Formula	Space group	Case	Theory	Mean atomic volume [Å³/atom]
monoclinic Al3SrGe2	C2/m	-	r²SCAN	23.4
orthorhombic ScAgTe3	Cmcm	non-spin-polarized	r²SCAN+rVV10	30.9
cubic ReSi3	Pm-3n	non-spin-polarized	r²SCAN	13.2
GaVO4	I-4	-	r²SCAN	19.4